With r2SCAN, we obtain for substitutional cadmium on the aluminum site in Al<sub>7</sub>BN<sub>8</sub> (space group #8) (an ordered alloy, on the 4b site with 4 N neighbours at a mean 1.90 Å) (remark: this charge state isn't settled) a minimum Cd–N interatomic distance in charge state -1 of 2.15 Å and a Cd off-site displacement, q = -1 of 0.07 Å.
Calculations on substitutional cadmium on the aluminum site in Al<sub>7</sub>N<sub>8</sub>Sc (space group #8) (an ordered alloy, on the 2a site with 4 N neighbours at a mean 1.91 Å) with DD-RSH-CAM yield a minimum Cd–N interatomic distance in charge state 0 of 2.16 Å, a Cd off-site displacement, q = 0 of 0.15 Å, a minimum Cd–N interatomic distance in charge state -1 of 2.16 Å and a Cd off-site displacement, q = -1 of 0.06 Å.